First-principles data

Randomly located tungsten vacancy defects (V_W) in hexagonal Al5W (space group P6_322, hexagonal) (6.2 defects per 100 lattice sites, i.e. 38% of the W sublattice) was studied in LDA on PBEsol geometries, where its density of states at the Fermi level equals 0.35 states/(eV atom).
One Ne atom in SiO2 (amorphous, ordinary density, from bond switching) (closest guest–host pair Ne···O at 2.49 Å, in one cell's bottleneck, bounded by a ring of 7 Si plus 7 O and centred 2.41 Å from the nearest atom of the glass without the guest) was studied in transition-state theory on r2SCAN+rVV10 (remark: this method missed its lab check on average over such films; the glass is a bond-switching model; uncertain by an order of magnitude or more; this model of silica is too open, and so too permeable), where its log10 of the permeability in mol/(m s Pa) (that cell's, dilute gas, 25 °C) equals -15.7, its log10 of the permeability in mol/(m s Pa) (that cell's, dilute gas, 200 °C) equals -15.0, its log10 of the permeability in mol/(m s Pa) (that cell's, dilute gas, 400 °C) equals -14.6 and its log10 of the permeability in mol/(m s Pa) (that cell's, dilute gas, 900 °C) equals -14.1.